[r²SCAN] U10C2S3 (P-3m1): density = 15.38 g/cm³, decomposition energy (negative if stable) = 60 meV per atom, cohesive energy E_c = 5.99 eV atom⁻¹, N(E_F) = 1.64 per eV per atom
[r2SCAN+rVV10] K3MnO3I (P6_3/m): density = 3.14 g/cm³, decomposition energy (negative if stable) = -12 meV per atom, cohesive energy E_c = 3.95 eV atom⁻¹
[GGA-PBE] CsHg (P-1): density = 5.25 g/cm³, decomposition energy (negative if stable) = -36 meV per atom, cohesive energy E_c = 0.69 eV atom⁻¹, N(E_F) = 0.65 per eV per atom; vs experiment: density 5.91 g/cm³ (KHg type, triclinic)
[r²SCAN] corundum-type Ti2O3 (R-3c): density = 4.63 g/cm³, cohesive energy E_c = 6.74 eV atom⁻¹, N(E_F) = 0.214 per eV per atom; vs experiment: density 4.574 g/cm³ (X-ray), cohesive energy 6.666 eV per atom
[r2SCAN+rVV10] CsCeCuS3 (Cmcm): density = 4.55 g/cm³, decomposition energy (negative if stable) = -89 meV per atom, cohesive energy E_c = 4.71 eV atom⁻¹
[r²SCAN] SrLaVTcO6 (Pc): density = 6.44 g/cm³, decomposition energy (negative if stable) = 45 meV per atom, cohesive energy E_c = 6.23 eV atom⁻¹
[r²SCAN] LiNbF6 (R-3): density = 3.34 g/cm³, decomposition energy (negative if stable) = -84 meV per atom, cohesive energy E_c = 5.04 eV atom⁻¹
[r²SCAN] Y2NiPd3In2 (P-4m2): density = 8.72 g/cm³, decomposition energy (negative if stable) = 59 meV per atom, cohesive energy E_c = 4.48 eV atom⁻¹, N(E_F) = 0.52 per eV per atom
[r2SCAN+rVV10] HgAu2S2 (C2/m): density = 9.15 g/cm³
[r²SCAN] Ra2CmNbO6 (Fm-3m): density = 9.08 g/cm³, decomposition energy (negative if stable) = -53 meV per atom, cohesive energy E_c = 6.23 eV atom⁻¹
[r²SCAN] B2 TiZn (Pm-3m): density = 6.18 g/cm³, decomposition energy (negative if stable) = 33 meV per atom, cohesive energy E_c = 3.31 eV atom⁻¹, N(E_F) = 0.23 per eV per atom
[r²SCAN] W4Os3B3 (P63mc), no spin: density = 18.15 g/cm³, cohesive energy E_c = 7.63 eV atom⁻¹, N(E_F) = 0.43 per eV per atom
[r²SCAN] MgCuAs (Pmm2): density = 5.12 g/cm³, cohesive energy E_c = 3.12 eV atom⁻¹, N(E_F) = 0.398 per eV per atom
[r²SCAN] wurtzite MgTe (P63mc): density = 3.73 g/cm³, decomposition energy (negative if stable) = -526 meV per atom, cohesive energy E_c = 3.05 eV atom⁻¹; vs experiment: density 3.85 g/cm³ (wurtzite); MgTe (phase not stated): cohesive energy 571 kJ/mol (heats of formation)
[r²SCAN] GdCoB2 (Pnma): density = 8.45 g/cm³, cohesive energy E_c = 5.71 eV atom⁻¹
[r2SCAN+rVV10] LiTa2O5(OH) (Pmn21): density = 7.37 g/cm³, cohesive energy E_c = 6.50 eV atom⁻¹